| compound | symmetry | theory | bandgap calculated using HSE06 with SOC [eV] | signed inversion gap at the HSE06 level (positive if normal, negative if inverted) [eV] |
|---|---|---|---|---|
| CuHgAuSnTe4 | I-4 | HSE06 with spin-orbit coupling | 0.00 | -0.29 |
| Ag2ZnGeTe4 | I-4 | HSE06 with spin-orbit coupling | 0.67 | 0.68 |
| ordered InTe0.5Se0.5 | P-6m2 | HSE06 with spin-orbit coupling | 0.58 | 0.58 |
| Ca3AlSb3 | Pnma | HSE06 with spin-orbit coupling | 0.55 | 1.02 |